Calculations on F occupying the oxygen site in underdense a-InGaZnO4 (ρ = 5.24 g cm⁻³) (charge -1, as a fluoride ion, with two electrons trapped near it, with F bonded to Zn at 2.04 Å, In at 2.22 Å, In at 2.25 Å) with DFT (r2SCAN) (remark: a learned potential made the glass; the ion has left its site, so it's more like an interstitial near a neutral vacancy) yield a highest harmonic frequency from a partial Hessian of the defect atoms only of 348 1/cm and a Bader charge on that F atom of -0.79 e.